Computed values

| Compound | Symmetry | Method | Result |
|---|---|---|---|
| BaZn2O3 | Immm | r2SCAN shifted to the HSE06 gap | lowest photon energy with direct absorption coefficient α_dir ≥ 1 μm⁻¹ 3.76 eV; theoretical onset–gap separation (E_onset − E_gap) 0.60 eV; lowest photon energy with direct absorption coefficient α_dir ≥ 10 μm⁻¹ 4.85 eV; coefficient of direct absorption for 589 nm light 0.00 per μm; ideal PCE at 0.5 μm absorber thickness (direct transitions only) 0.3 % |
| rhodium monotelluride (RhTe) | P2₁/c, no. 14 | hybrid DFT (HSE06) | theoretical SOC-corrected band gap 0.00 eV |
| RbTmBr4 | C2/c | r2SCAN+rVV10 | mean atomic volume 43.1 A^3/atom |
| Sc5SnGe2 | I4/mcm | DFT (r2SCAN) | average Sc Bader charge 1.35 e; average Sn Bader charge -2.37 e; average Ge Bader charge -2.07 e |